| formula | space group | theory | result |
|---|---|---|---|
| Rh1 V1 | #65 | r²SCAN | bulk modulus 226 GPa |
| CaTaSbO6 | P-31c | r²SCAN | mean Bader charge (Ca) 1.69 e; mean Bader charge (Ta) 3.02 e; mean Bader charge (Sb) 3.07 e; mean Bader charge (O) -1.30 e |
| Ca2 Ga3 Ge1 Ir4 | #115 | r²SCAN | colour CIELAB (L*) 82; colour CIELAB (a*) -1; colour CIELAB (b*) 3; colour CIELAB (C*) 3 |
| K2InPuF8 | I-4m2 | HSE | theoretical least direct gap 2.94 eV |